Formula & Space group & System & Theory & Seebeck coefficient at 600 K and a carrier concentration of 1e+18 cm⁻³ [μV K⁻¹] & Seebeck coefficient at 600 K and a carrier concentration of 1e+19 cm⁻³ [μV K⁻¹] & Seebeck coefficient at 600 K and a carrier concentration of 1e+20 cm⁻³ [μV K⁻¹] & Seebeck coefficient at 600 K and a carrier concentration of 1e+21 cm⁻³ [μV K⁻¹] \\
\hline
La3BiO6 & R-3 & holes & r2SCAN+SOC & 728 & 530 & 330 & 123 \\